rhombohedral MgPbSeTe in R3m, no. 160 by PET-OMat-S (machine-learned potential) (remark: without LO-TO splitting) => maximum zone-center phonon frequency (no LO-TO splitting) 209 cm⁻¹
YNbO4 in Pmn21 by MACE-MPA-0 (machine-learned potential) (remark: without LO-TO splitting) => maximum zone-center phonon frequency (no LO-TO splitting) 771 cm⁻¹ [expt.: YNbO4 (M fergusonite (monoclinic), C2/c): highest zone-centre phonon = 832 cm⁻¹ (Raman-active modes only, Raman spectroscopy)]
trigonal ordered CdS<sub>0.5</sub>Se<sub>0.5</sub> in P3m1, no. 156, 1.5 GPa by PBE+D4 (remark: without LO-TO splitting) => maximum zone-center phonon frequency (no LO-TO splitting) 272 cm⁻¹
GeSSe, sheet by PBE+D3(BJ) (remark: without LO-TO splitting) => maximum zone-center phonon frequency (no LO-TO splitting) 365 cm⁻¹